Calculated properties

When fcc cobalt (double counting: fixed, bands: r2scan, kelvin: 1500) is calculated with r²SCAN+DMFT at 1500 K with a fixed double counting, paramagnetic, with an assumed rate for phonons (remark: with mostly assumed scattering), the electrical resistivity ρ of the paramagnetic phase at 1500 K from DMFT is 42 micro-ohm cm.